Formula	Symmetry	Method	Volume [Å³ per atom]
CoNiB2	Pm	r2SCAN meta-GGA	7.8
SrAl2S2Se2	Cccm	DFT (PBEsol)	24.5